Computed values

formula & space group & system & method & remark & result \\
\hline
YSc2Fe4Ni2Si6 & I4/mmm & - & r²SCAN & - & V/N 14.6 Å^3/atom \\
V2MoS6 & P3m1 & - & r²SCAN+rVV10 & the magnetic order is undecided & net spin moment 0.22 μ_B/atom \\
Ti4MnInGaAl & Pmmm & double counting: fixed, bands: pbesol, kelvin: 600 & PBEsol+DMFT at 600 K with a fixed double counting, paramagnetic & - & PM-state E_gap (DMFT) 0.0 eV; largest persistent on-site moment along one axis in the paramagnetic DMFT solution 2.64 μB; largest instantaneous local magnetic moment along one axis from DMFT 3.09 μB \\
Ca2In5Bi & Pbam & - & r²SCAN & - & bulk elastic modulus 42 GPa \\